Relaxed structures from a DFT study of Ga on Si's site next to Mg on Si's site in SiO2 (P3221)

They can include metastable forms and reference structures, such as a clean host or a free molecule. Learned potentials proposed many of the starting structures, and made any amorphous part.

A periodic cell (GaMgO96Si46, net moment 1 μB), relaxed in HSE06:
144
Lattice="-12.4556 4.3147 0 -2.4911 -12.9442 0 7.4733 4.3147 10.9336" pbc="T T T"
Si -11.174 -2.125 0.022
Si -1.21 -2.066 0.013
Si -8.685 2.139 0.001
O -7.044 -6.011 0.615
O -4.695 -10.458 0.722
O -2.224 -6.068 0.68
O -4.758 -1.87 0.707
O -7.247 2.431 0.651
O -12.222 2.494 0.681
Mg -13.54 -5.453 0.767
O -9.783 -1.799 0.761
O -9.392 -7.01 1.098
O -12.238 -2.675 1.123
O -7.271 -2.51 1.09
O -9.755 1.783 1.146
O -4.717 1.818 1.088
O -4.64 -6.799 1.194
O -2.257 -2.491 1.162
O -2.189 -11.018 1.527
Si -1.212 -6.636 1.793
Si -6.093 -6.509 1.816
Si -8.664 -2.227 1.84
Si -11.201 2.001 1.827
Si -6.15 2.051 1.763
Si -3.688 -10.872 1.938
Si -3.694 -2.262 1.853
O -1.744 -8.088 2.366
O -6.647 -7.859 2.519
O 0.755 -3.717 2.457
O -6.58 0.716 2.544
O -9.152 4.743 2.51
Ga -10.322 -7.036 2.579
O -9.111 -3.573 2.597
O -4.136 -3.628 2.586
O -1.77 0.698 2.574
O -6.072 3.287 2.814
O -8.494 -1.042 2.919
O -1.03 -5.568 2.99
O -6.03 -5.386 2.974
O 1.324 -1.218 3.003
O -3.624 -1.1 2.968
O -3.806 -9.663 3.061
O -10.916 -5.434 3.123
Si -7.62 -8.596 3.554
Si -2.693 -8.647 3.611
Si -0.128 -4.38 3.636
Si -7.55 0.042 3.643
Si -10.174 4.236 3.631
Si -10.013 -4.261 3.742
Si -5.103 -4.283 3.695
Si -2.671 -0.009 3.682
O -8.725 -7.447 4.11
O -3.445 -7.403 4.299
O -1.066 -3.257 4.313
O 1.396 1.098 4.281
O -8.484 1.166 4.313
O -6.047 -3.174 4.379
O -3.601 1.105 4.397
O -10.939 -3.167 4.457
O -1.704 -9.327 4.688
O -4.295 3.662 4.746
O 0.837 -4.988 4.778
O -9.004 -4.928 4.837
O -6.638 -0.653 4.773
O -1.715 -0.735 4.769
O -9.295 3.627 4.843
O -4.211 -4.97 4.852
Si -8.698 -6.386 5.421
Si -1.168 -2.095 5.438
Si 1.253 2.241 5.394
Si -3.658 -6.34 5.489
Si -6.16 -2.009 5.495
Si -8.665 2.291 5.456
Si -3.744 2.3 5.463
Si 1.335 -6.312 5.551
O -7.241 -6.4 6.078
O 0.266 -1.85 6.138
O -7.231 2.695 6.075
O -2.267 -6.051 6.237
O -4.719 -1.773 6.181
O 2.647 2.509 6.162
O -2.33 2.583 6.183
O -9.728 -1.697 6.298
O 0.153 1.772 6.474
O -7.316 6.075 6.469
O -4.727 -6.908 6.571
O 0.228 -6.801 6.618
O -2.225 -2.566 6.565
O 2.786 -2.573 6.585
O -7.222 -2.449 6.621
O -4.798 1.854 6.588
Si -1.23 2.043 7.241
Si -6.247 2.134 7.229
Si 3.747 2.061 7.249
Si -6.166 -6.675 7.255
Si -1.189 -6.544 7.334
Si -3.635 -2.263 7.268
Si 1.349 -2.305 7.256
Si -8.624 -2.184 7.382
O -6.869 0.783 7.797
O -4.132 -3.65 7.938
O 0.897 -3.704 7.913
O -1.695 0.673 7.949
O -1.709 -7.908 8.012
O -9.091 -3.598 8.011
O 3.297 0.715 8.003
O -4.121 4.981 8.098
O -6.084 -5.389 8.255
O 3.964 3.244 8.32
O -3.484 -1.157 8.423
O 1.475 -1.144 8.378
O -6.092 3.246 8.39
O -1.02 3.156 8.383
O -1.031 -5.411 8.466
O 4.005 -5.421 8.554
Si -5.013 -4.448 8.992
Si 2.396 -8.62 9.088
Si -0.021 -4.317 9.087
Si -2.559 -0.034 9.115
Si 2.361 -0.01 9.105
Si -7.568 0.143 9.124
Si -0.108 4.26 9.108
Si -5.134 4.282 9.154
O -0.881 -3.117 9.707
O 3.825 -3.087 9.737
O 1.455 -7.528 9.802
O -3.501 1.057 9.834
O 1.381 1.075 9.784
O -6.071 5.391 9.845
O -5.904 -3.272 9.89
O -1.116 5.248 9.876
O -4.149 -5.193 10.09
O 0.899 -4.996 10.222
O -6.489 -0.188 10.202
O 0.875 3.597 10.197
O 5.786 3.591 10.206
O -1.624 -0.692 10.252
O 3.286 -0.618 10.28
O -4.252 3.539 10.278
O -5.003 -2.62 10.592
Si 1.373 -6.368 10.927
Si -1.017 -2.044 10.903
Si 3.804 -2.006 10.921
Si 1.296 2.22 10.916

A periodic cell (GaMgO96Si46, charge -1), relaxed in HSE06:
144
Lattice="-12.4556 4.3147 0 -2.4911 -12.9442 0 7.4733 4.3147 10.9336" pbc="T T T"
Si -6.106 -10.636 0.03
Si -11.215 -2.083 0.013
Si -1.253 -2.032 0.058
Si -8.61 2.14 0.075
Mg -13.764 -5.966 0.201
O -2.254 -6.117 0.591
O -7.064 -6.029 0.608
O -4.678 -10.399 0.714
O -4.776 -1.877 0.745
O -12.264 2.555 0.709
O -9.831 -1.745 0.768
O -7.217 2.383 0.821
O -9.34 -7.133 1.091
O -12.289 -2.616 1.101
O -7.318 -2.485 1.059
O -9.791 1.88 1.129
O -4.668 -6.807 1.158
O -2.274 -2.469 1.224
O -4.675 1.853 1.158
O -2.245 -11.068 1.558
Ga -11.017 -6.889 1.628
Si -6.12 -6.555 1.807
Si -1.276 -6.629 1.767
Si -8.71 -2.22 1.828
Si -11.232 2.032 1.835
Si -3.723 -2.284 1.892
Si -6.085 2.032 1.901
Si -3.731 -10.849 1.974
O -9.376 4.667 2.303
O -11.7 0.59 2.397
O -1.865 -7.955 2.481
O -6.643 -7.92 2.486
O -9.161 -3.579 2.544
O -4.175 -3.668 2.573
O -6.481 0.644 2.617
O -1.903 0.74 2.567
O -11.077 -5.42 2.694
O -1.12 -5.482 2.898
O -8.493 -1.043 2.913
O -6.046 -5.441 2.978
O -3.65 -1.155 3.039
O -5.987 3.211 2.996
O -3.819 -9.666 3.106
O 1.246 -1.272 3.089
Si -10.156 -4.412 3.518
Si -0.127 -4.403 3.569
Si -10.223 4.242 3.569
Si -7.493 -8.639 3.654
Si -2.739 -8.623 3.681
Si -5.136 -4.322 3.687
Si -2.68 -0.051 3.71
Si -7.535 0.012 3.662
O -11.091 -3.351 4.315
O -1.004 -3.289 4.331
O 1.393 1.102 4.286
O -8.449 1.176 4.292
O -6.089 -3.211 4.36
O -8.358 -7.567 4.479
O -3.568 -7.483 4.474
O -3.606 0.959 4.55
O -9.198 -5.111 4.634
O 0.844 -5.118 4.639
O -1.727 -9.328 4.728
O -1.616 -0.756 4.701
O -4.003 3.572 4.688
O -9.226 3.672 4.711
O -4.215 -4.968 4.84
O -6.69 -0.705 4.828
Si 1.279 -6.478 5.393
Si -1.118 -2.106 5.421
Si 1.294 2.25 5.4
Si -8.613 2.36 5.38
Si -8.648 -6.35 5.488
Si -6.186 -2.072 5.503
Si -3.648 2.241 5.518
Si -3.72 -6.315 5.564
O -7.179 2.774 5.993
O -9.753 -1.912 6.108
O 0.297 -1.854 6.148
O 2.721 2.531 6.105
O -4.738 -1.847 6.169
O -2.228 2.456 6.242
O -2.299 -6.024 6.26
O -7.299 -5.946 6.303
O 0.182 -6.868 6.514
O -2.212 -2.535 6.526
O 2.841 -2.466 6.536
O -7.239 -2.515 6.639
O 0.276 1.764 6.558
O -4.761 1.948 6.639
O -7.251 6.139 6.584
O -4.803 -6.715 6.7
Si 1.412 -2.269 7.243
Si -6.242 2.237 7.193
Si -1.178 -6.529 7.302
Si -8.689 -2.214 7.286
Si -3.608 -2.223 7.254
Si -1.115 2.014 7.318
Si 3.77 2.11 7.256
Si -6.217 -6.4 7.416
O -6.916 0.901 7.739
O 1.023 -3.683 7.912
O -4.036 -3.565 8.035
O 3.288 0.771 8.01
O 3.336 -7.871 8.072
O -1.709 -7.845 8.056
O -1.532 0.671 8.093
O -4.211 5.199 8.155
O 3.839 -5.295 8.309
O -3.469 -1.019 8.301
O 3.898 3.306 8.337
O -6.121 3.362 8.344
O -0.922 -5.376 8.388
O 1.494 -1.107 8.363
O -0.968 3.19 8.405
O -6.003 -5.215 8.527
Si -7.713 0.207 8.975
Si 2.344 -8.585 9.12
Si 0.049 -4.28 9.051
Si -2.549 -0.009 9.147
Si 2.359 0.032 9.102
Si -4.82 -4.332 9.188
Si -0.07 4.287 9.151
Si -5.174 4.371 9.158
O -0.833 -3.069 9.618
O 3.712 -3.025 9.636
O 1.419 -7.482 9.837
O -3.497 1.1 9.828
O 1.364 1.095 9.79
O -6.141 5.402 9.921
O -1.076 5.207 9.996
O -3.826 -5.202 10.07
O -6.699 -0.262 10.058
O 0.891 -4.955 10.248
O -4.265 3.573 10.221
O 0.952 3.623 10.199
O 5.72 3.612 10.242
O -5.467 -3.262 10.297
O -1.724 -0.746 10.317
O 3.269 -0.576 10.287
O -4.448 -2.33 10.818
Si -1.027 -2.092 10.892
Si 3.755 -2 10.877
Si 1.29 2.233 10.928

A periodic cell (GaMgO96Si46, charge -2, net moment 1 μB), relaxed in HSE06:
144
Lattice="-12.4556 4.3147 0 -2.4911 -12.9442 0 7.4733 4.3147 10.9336" pbc="T T T"
Si -6.098 -10.679 0.012
Si -11.201 -2.126 0.01
Si -8.667 2.277 0.034
Si -8.585 -6.397 0.06
Mg -13.564 -6.015 0.11
O -7.108 -6.08 0.645
O -2.273 -6.075 0.627
O -11.766 -5.978 0.585
O -4.696 -10.388 0.714
O -9.79 -1.817 0.732
O -4.778 -1.834 0.72
O -12.218 2.445 0.683
O -7.2 2.431 0.697
O -12.265 -2.567 1.134
O -7.279 -2.508 1.098
O -2.276 -2.516 1.094
O -4.692 1.794 1.115
O -4.684 -6.82 1.156
O -9.703 1.715 1.157
O -9.456 -6.891 1.318
O -2.21 -11.165 1.377
Si -10.992 -6.56 1.797
Si -6.122 -6.555 1.828
Si -1.257 -6.586 1.774
Si -3.691 -2.279 1.83
Si -8.691 -2.241 1.829
Si -11.137 2.037 1.808
Si -6.123 2.032 1.808
Si -3.653 -10.883 1.878
O -11.613 -7.909 2.477
O -6.638 -7.91 2.53
O -1.793 -7.913 2.511
O 0.827 -3.629 2.541
O -6.591 0.674 2.541
O -1.839 0.731 2.522
O -9.123 -3.597 2.573
O -4.154 -3.637 2.569
O -1.088 -5.411 2.884
O -8.541 -1.053 2.909
O 1.424 -1.078 2.877
O -6.006 3.202 2.91
O -3.689 -9.716 3.034
O -6.037 -5.4 2.955
O -3.587 -1.137 2.963
O -10.895 -5.504 3.051
Si -7.577 -8.634 3.626
Si -0.128 -4.346 3.619
Si -7.585 0.026 3.629
Si -10.103 4.373 3.55
Si -2.688 -8.629 3.651
Si -10.012 -4.346 3.694
Si -5.105 -4.31 3.692
Si -2.663 -0.011 3.659
O -8.546 -7.562 4.335
O -1.038 -3.237 4.348
O 1.415 1.127 4.313
O -8.508 1.153 4.317
O -3.58 -7.513 4.398
O -10.969 -3.269 4.418
O -6.034 -3.197 4.397
O -3.608 1.028 4.45
O -1.699 -9.301 4.746
O 0.799 -5.072 4.722
O -6.683 -0.683 4.75
O -1.643 -0.701 4.705
O -4.149 3.596 4.733
O -9.206 3.664 4.697
O -9.017 -4.989 4.793
O -4.203 -5.021 4.82
Si -1.168 -2.051 5.437
Si -8.675 2.334 5.407
Si 1.266 2.266 5.436
Si -8.639 -6.407 5.457
Si -3.714 -6.381 5.533
Si 1.317 -6.392 5.486
Si -6.162 -2.01 5.495
Si -3.725 2.244 5.502
O -4.724 -1.685 6.137
O -7.253 2.699 6.072
O -7.207 -6.249 6.151
O -2.272 -6.108 6.205
O -9.734 -1.756 6.201
O 0.251 -1.782 6.154
O -2.319 2.487 6.248
O 2.674 2.52 6.183
O -2.241 -2.487 6.539
O 2.737 -2.468 6.543
O 0.187 1.792 6.544
O -7.27 6.122 6.542
O 0.229 -6.84 6.589
O -7.231 -2.425 6.626
O -4.834 1.842 6.597
O -4.747 -6.895 6.656
Si -3.681 -2.27 7.243
Si -6.293 2.098 7.227
Si -6.213 -6.735 7.336
Si -1.186 -6.558 7.305
Si -8.658 -2.185 7.343
Si 1.325 -2.222 7.277
Si -1.203 2.038 7.324
Si 3.779 2.083 7.272
O -6.944 0.737 7.744
O -4.189 -3.661 7.784
O -4.241 4.769 7.885
O -1.663 -7.914 8.029
O 3.321 -7.903 7.983
O 0.841 -3.579 7.997
O 3.322 0.734 8.026
O -1.64 0.678 8.066
O -1.015 -5.389 8.397
O -3.503 -1.143 8.393
O 1.45 -1.052 8.383
O -1.026 3.215 8.418
O 3.935 3.257 8.365
O -6.228 -5.73 8.548
O 3.838 -5.363 8.474
O -6.178 3.14 8.456
Si 2.41 -8.62 9.096
Ga -5.194 -4.366 9.096
Si -0.072 -4.303 9.119
Si 2.347 0.062 9.123
Si -7.713 0.176 9.077
Si -5.16 4.216 9.092
Si -0.133 4.35 9.134
Si -2.592 -0.067 9.155
O -6.382 -3.025 9.565
O 3.711 -2.977 9.621
O 1.481 -7.541 9.842
O -3.534 1.045 9.836
O 1.376 1.186 9.756
O -6.05 5.363 9.797
O -1.087 5.449 9.809
O -1.006 -3.23 9.861
O 0.871 -5.021 10.208
O -6.728 -0.157 10.227
O -4.225 3.537 10.216
O 5.822 3.574 10.183
O -1.642 -0.741 10.271
O 3.213 -0.558 10.334
O 0.799 3.678 10.274
O -4.142 -4.945 10.427
Si 3.748 -1.986 10.889
Si 6.291 2.216 10.904
Si 1.269 2.286 10.932

A periodic cell (GaMgO96Si46, net moment 1 μB), relaxed in DD-r2SCAN (41.7% exact exchange):
144
Lattice="-12.2604 4.2471 0 -2.4521 -12.7414 0 7.3562 4.2471 10.7833" pbc="T T T"
Si -10.984 -2.056 0.006
Si -1.173 -2.008 0.01
O -2.156 -5.954 0.649
O -6.9 -5.926 0.559
O -4.632 -1.822 0.65
O -11.978 2.445 0.633
O -7.084 2.395 0.598
O -4.571 -10.292 0.666
O -9.579 -1.757 0.702
Mg -13.274 -5.313 0.834
O -9.208 -6.889 1.115
O -12.007 -2.62 1.123
O -7.103 -2.471 1.114
O -4.593 1.784 1.116
O -4.533 -6.7 1.194
O -2.173 -2.457 1.175
O -9.547 1.74 1.166
O -2.103 -10.857 1.521
Si -6.041 1.993 1.736
Si -1.178 -6.53 1.766
Si -5.991 -6.43 1.775
Si -8.517 -2.216 1.807
Si -3.62 -2.242 1.816
Si -11.002 1.945 1.799
Si -3.601 -10.726 1.889
O -1.713 -7.976 2.317
O -6.561 -7.774 2.445
O 0.739 -3.697 2.397
O -9.006 -3.566 2.499
O -4.1 -3.605 2.498
O -6.511 0.659 2.467
O -1.749 0.653 2.492
O -8.998 4.615 2.482
Ga -10.155 -6.958 2.566
O -6 3.194 2.811
O -5.967 -5.335 2.946
O -8.391 -1.078 2.925
O -3.746 -9.542 3.016
O -1.032 -5.499 2.98
O 1.286 -1.236 2.989
O -3.58 -1.116 2.953
O -10.807 -5.372 3.063
Si -7.515 -8.469 3.504
Si -2.666 -8.509 3.556
Si -0.144 -4.301 3.589
Si -5.051 -4.216 3.627
Si -7.463 0.035 3.592
Si -2.643 -0.003 3.621
Si -10.034 4.158 3.593
Si -9.914 -4.196 3.655
O -8.611 -7.313 4.031
O -3.423 -7.264 4.205
O -1.071 -3.159 4.214
O 1.355 1.101 4.202
O -8.385 1.175 4.22
O -10.804 -3.069 4.336
O -5.979 -3.09 4.276
O -3.564 1.128 4.29
O -1.688 -9.149 4.647
O -1.698 -0.674 4.733
O -6.553 -0.604 4.741
O -4.234 3.644 4.711
O -4.159 -4.857 4.793
O 0.8 -4.862 4.754
O -8.927 -4.835 4.767
O -9.172 3.594 4.826
Si -8.552 -6.264 5.339
Si 1.26 2.227 5.321
Si -3.588 -6.217 5.402
Si -6.049 -1.96 5.413
Si -1.134 -2.033 5.359
Si -8.523 2.26 5.39
Si -3.663 2.284 5.384
Si 1.328 -6.191 5.467
O -7.084 -6.255 5.94
O 0.308 -1.816 6.019
O -4.596 -1.747 6.049
O 2.674 2.477 6.029
O -7.076 2.62 5.971
O -2.181 -5.955 6.102
O -2.234 2.539 6.052
O -9.524 -1.675 6.166
O 0.22 1.757 6.439
O -7.141 5.967 6.423
O -4.616 -6.778 6.508
O 2.781 -2.55 6.536
O -2.141 -2.521 6.504
O -4.667 1.827 6.533
O 0.274 -6.702 6.559
O -7.056 -2.419 6.564
Si -6.065 -6.563 7.144
Si -1.188 1.99 7.142
Si -6.126 2.065 7.138
Si -1.158 -6.47 7.224
Si 1.335 -2.294 7.161
Si -3.563 -2.246 7.163
Si 3.71 2.004 7.151
Si -8.47 -2.169 7.278
O -6.734 0.713 7.684
O -1.705 -7.835 7.847
O 0.849 -3.684 7.78
O -4.079 -3.626 7.797
O -1.676 0.617 7.797
O -8.966 -3.575 7.868
O 3.222 0.66 7.852
O -4.095 4.879 7.925
O -6.019 -5.318 8.175
O 3.885 3.151 8.249
O -3.458 -1.164 8.329
O 1.421 -1.163 8.297
O -1.04 3.067 8.311
O -6.022 3.155 8.308
O -1.043 -5.374 8.38
O 3.928 -5.364 8.463
Si -4.966 -4.354 8.881
Si 2.338 -8.481 8.967
Si -0.061 -4.254 8.965
Si -2.542 -0.028 8.978
Si 2.297 -0.012 8.978
Si -7.452 0.126 9.013
Si -5.081 4.226 9.015
Si -0.136 4.196 8.975
O -0.918 -3.044 9.539
O 1.406 -7.368 9.629
O 3.765 -3.009 9.572
O -3.464 1.091 9.647
O 1.34 1.1 9.615
O -5.816 -3.147 9.726
O -1.125 5.225 9.684
O -6.002 5.355 9.662
O -4.117 -5.057 10.002
O 0.85 -4.877 10.122
O -1.625 -0.645 10.136
O -6.406 -0.167 10.115
O 0.83 3.587 10.092
O 5.681 3.587 10.111
O 3.214 -0.576 10.163
O -4.198 3.54 10.158
O -4.918 -2.538 10.443
Si -1.004 -1.995 10.745
Si 1.364 -6.246 10.777
Si 3.757 -1.956 10.765
Si 1.291 2.214 10.763
Si -1.179 6.382 10.781

A periodic cell (GaMgO96Si46, charge -1), relaxed in DD-r2SCAN (41.7% exact exchange):
144
Lattice="-12.2604 4.2471 0 -2.4521 -12.7414 0 7.3562 4.2471 10.7833" pbc="T T T"
Si -5.997 -10.468 0.021
Si -1.217 -1.989 0.045
Si -8.478 2.127 0.076
Mg -13.502 -5.749 0.294
O -6.933 -5.953 0.565
O -2.202 -5.993 0.553
O -4.557 -10.266 0.66
O -4.658 -1.83 0.669
O -9.63 -1.728 0.712
O -7.055 2.319 0.749
O -12.021 2.485 0.658
O -9.19 -7.015 1.095
O -4.569 -6.723 1.138
O -12.072 -2.577 1.086
O -7.151 -2.478 1.076
O -2.199 -2.446 1.22
O -9.588 1.773 1.163
O -4.553 1.793 1.17
O -2.16 -10.921 1.56
Ga -10.867 -6.827 1.598
Si -1.26 -6.55 1.72
Si -6.021 -6.496 1.763
Si -3.659 -2.275 1.836
Si -8.561 -2.237 1.791
Si -11.043 1.942 1.805
Si -3.651 -10.733 1.926
Si -5.977 1.951 1.86
O -11.55 0.514 2.328
O -9.247 4.527 2.253
O -6.553 -7.862 2.397
O -1.861 -7.891 2.373
O -9.05 -3.603 2.436
O -4.156 -3.654 2.463
O -6.416 0.569 2.53
O -1.864 0.651 2.473
O -10.971 -5.384 2.676
O -1.131 -5.463 2.895
O -8.386 -1.109 2.916
O -5.971 -5.422 2.955
O -3.615 -1.188 3.007
O -5.911 3.099 2.973
O -3.778 -9.576 3.066
O 1.207 -1.318 3.064
Si -10.045 -4.36 3.451
Si -0.163 -4.353 3.519
Si -10.088 4.138 3.522
Si -7.403 -8.519 3.584
Si -2.715 -8.512 3.601
Si -5.078 -4.275 3.61
Si -2.661 -0.067 3.637
Si -7.441 -0.023 3.607
O -10.934 -3.246 4.197
O -1.033 -3.21 4.217
O -8.342 1.149 4.206
O 1.342 1.07 4.212
O -8.263 -7.418 4.345
O -6.021 -3.161 4.261
O -3.529 -7.357 4.358
O -3.576 0.991 4.401
O -9.106 -5.006 4.595
O 0.797 -4.997 4.625
O -1.7 -9.173 4.653
O -1.627 -0.717 4.675
O -9.096 3.613 4.671
O -3.966 3.561 4.659
O -4.139 -4.866 4.761
O -6.583 -0.682 4.781
Si 1.286 -6.356 5.314
Si -1.087 -2.066 5.334
Si 1.3 2.218 5.312
Si -8.464 2.309 5.307
Si -8.502 -6.24 5.393
Si -6.066 -2.047 5.416
Si -3.571 2.217 5.42
Si -3.632 -6.207 5.46
O -7.019 2.691 5.879
O -9.538 -1.87 5.98
O -4.603 -1.856 6.024
O 0.346 -1.841 6.002
O 2.742 2.481 5.961
O -2.196 -5.953 6.107
O -2.135 2.397 6.088
O -7.133 -5.847 6.152
O 0.253 -6.781 6.465
O -2.112 -2.519 6.475
O 2.84 -2.448 6.486
O 0.337 1.754 6.509
O -7.079 6.024 6.524
O -4.674 -6.593 6.622
O -7.069 -2.486 6.58
O -4.629 1.889 6.568
Si 1.397 -2.265 7.138
Si -3.527 -2.232 7.144
Si 3.732 2.04 7.141
Si -6.113 2.155 7.087
Si -1.135 -6.473 7.187
Si -8.528 -2.202 7.183
Si -1.081 1.956 7.205
Si -6.099 -6.301 7.294
O -6.789 0.822 7.606
O 0.968 -3.667 7.777
O 3.218 0.7 7.84
O -1.695 -7.799 7.874
O 3.261 -7.796 7.908
O -3.969 -3.57 7.896
O -1.521 0.607 7.927
O -4.158 5.094 7.985
O 3.783 -5.257 8.24
O -3.445 -1.047 8.199
O -6.032 3.258 8.243
O -0.939 -5.357 8.309
O 1.427 -1.123 8.265
O -1.004 3.097 8.32
O 3.817 3.197 8.251
O -5.934 -5.146 8.426
Si 0.01 -4.233 8.928
Si -7.606 0.21 8.855
Si 2.287 -8.463 8.984
Si -2.532 -0.019 9.001
Si 2.285 0.032 8.957
Si -0.116 4.226 9.002
Si -5.107 4.304 9.009
Si -4.79 -4.228 9.077
O 3.633 -2.923 9.444
O -0.871 -3.023 9.464
O -3.458 1.114 9.638
O 1.319 1.139 9.588
O 1.372 -7.34 9.652
O -1.101 5.228 9.747
O -6.069 5.353 9.726
O -6.626 -0.164 9.99
O -3.853 -5.021 10.063
O 0.855 -4.855 10.138
O -5.42 -3.062 10.068
O -4.203 3.56 10.098
O 0.859 3.617 10.11
O 5.619 3.592 10.13
O -1.714 -0.712 10.187
O 3.172 -0.529 10.166
O -4.377 -2.251 10.668
Si -1.021 -2.055 10.736
Si 3.695 -1.944 10.707
Si -3.67 2.215 10.777
Si 1.272 2.223 10.763

A periodic cell (GaMgO96Si46, charge -2, net moment 1 μB), relaxed in DD-r2SCAN (41.7% exact exchange):
144
Lattice="-12.2604 4.2471 0 -2.4521 -12.7414 0 7.3562 4.2471 10.7833" pbc="T T T"
Si -5.978 -10.5 0.021
Si -11.006 -2.08 0.005
Si -6.085 -1.978 0
Si -8.509 2.265 0.035
Si -8.441 -6.288 0.058
Mg -13.336 -5.91 0.119
O -6.961 -6.001 0.61
O -2.201 -5.967 0.597
O -11.544 -5.886 0.554
O -11.965 2.394 0.644
O -7.03 2.413 0.642
O -4.563 -10.247 0.681
O -9.583 -1.8 0.685
O -4.647 -1.795 0.671
O -12.033 -2.528 1.143
O -7.106 -2.475 1.125
O -2.186 -2.485 1.113
O -4.569 1.756 1.142
O -4.57 -6.728 1.164
O -9.486 1.683 1.18
O -9.278 -6.794 1.319
O -2.117 -11.019 1.399
Si -1.226 -6.507 1.748
Si -10.812 -6.487 1.772
Si -6.013 -6.489 1.802
Si -3.612 -2.268 1.802
Si -8.534 -2.243 1.804
Si -10.932 1.971 1.79
Si -6.013 1.975 1.78
Si -3.564 -10.756 1.859
O -11.444 -7.829 2.413
O -1.78 -7.832 2.443
O -6.547 -7.843 2.462
O -8.991 -3.605 2.492
O -4.11 -3.624 2.489
O -11.446 0.617 2.472
O -6.525 0.617 2.451
O -1.801 0.656 2.457
O -5.961 -5.366 2.946
O -1.089 -5.37 2.883
O -8.429 -1.097 2.917
O 1.394 -1.114 2.885
O -5.934 3.101 2.914
O -3.636 -9.619 3.025
O -10.753 -5.458 3.035
O -3.544 -1.166 2.958
Si -9.958 4.295 3.51
Si -7.483 -8.507 3.58
Si -2.66 -8.505 3.602
Si -9.881 -4.286 3.637
Si -5.043 -4.253 3.634
Si -0.145 -4.281 3.57
Si -7.487 0.014 3.576
Si -2.64 -0.017 3.612
O -8.435 -7.409 4.239
O -1.041 -3.137 4.232
O 1.378 1.129 4.241
O -8.395 1.155 4.228
O -3.544 -7.375 4.308
O -10.815 -3.171 4.302
O -5.957 -3.124 4.302
O -3.575 1.058 4.334
O -1.677 -9.126 4.714
O 0.758 -4.948 4.712
O -1.651 -0.651 4.704
O -6.574 -0.635 4.708
O -9.058 3.639 4.67
O -4.109 3.579 4.716
O -8.909 -4.881 4.765
O -4.14 -4.913 4.774
Si -8.517 2.306 5.337
Si -8.485 -6.292 5.382
Si 1.314 -6.274 5.408
Si -6.039 -1.963 5.413
Si -1.134 -2.007 5.365
Si -3.648 2.223 5.426
Si 1.274 2.247 5.371
Si -3.633 -6.267 5.455
O -7.038 -6.15 6.019
O 0.296 -1.766 6.034
O -4.591 -1.674 6.014
O -7.082 2.628 5.965
O -2.182 -6.02 6.083
O -9.529 -1.731 6.078
O -2.226 2.44 6.118
O 2.698 2.483 6.064
O 0.281 -6.755 6.533
O -2.15 -2.484 6.489
O 2.745 -2.433 6.491
O -4.699 1.787 6.548
O 0.246 1.769 6.508
O -7.092 6.01 6.502
O -4.621 -6.787 6.6
O -7.064 -2.383 6.566
Si -3.6 -2.275 7.142
Si -6.163 2.029 7.136
Si -6.097 -6.645 7.227
Si -1.145 -6.492 7.204
Si -8.5 -2.169 7.241
Si 1.321 -2.215 7.181
Si -1.166 1.981 7.227
Si 3.747 2.021 7.179
O -4.147 -3.651 7.648
O -6.824 0.68 7.635
O -4.182 4.667 7.747
O -8.999 -3.568 7.842
O -1.657 -7.846 7.877
O 0.818 -3.572 7.86
O -1.629 0.619 7.917
O 3.253 0.673 7.881
O -1.005 -5.364 8.324
O -3.461 -1.18 8.308
O 1.397 -1.075 8.303
O -1.045 3.125 8.346
O 3.869 3.158 8.297
O -6.159 -5.662 8.441
O 3.76 -5.307 8.384
O -6.086 3.056 8.364
Si 2.365 -8.488 8.977
Ga -5.14 -4.303 8.973
Si -0.084 -4.248 9.001
Si -2.569 -0.079 9.029
Si 2.288 0.053 8.999
Si -7.61 0.167 8.962
Si -5.089 4.151 8.964
Si -0.154 4.276 9.009
O -6.313 -2.958 9.418
O 3.64 -2.905 9.466
O 1.342 1.198 9.595
O -5.971 5.308 9.629
O -1.081 5.403 9.642
O 1.445 -7.39 9.676
O -1.014 -3.157 9.692
O -3.499 1.052 9.663
O 0.85 -4.906 10.117
O -6.65 -0.13 10.129
O -4.16 3.518 10.102
O 5.736 3.558 10.084
O -1.62 -0.697 10.161
O 3.146 -0.526 10.219
O 0.768 3.651 10.165
O -4.107 -4.838 10.315
Si 3.703 -1.942 10.741
Si 6.221 2.196 10.756
